compound; space group; method; remark; highest phonon wavenumber at q = 0 (without LO–TO splitting) [cm⁻¹]
CdHg₃SeTe₃; No. 25; PET-MAD-S 1.6+D3(BJ) (machine-learned potential); without LO-TO splitting; 164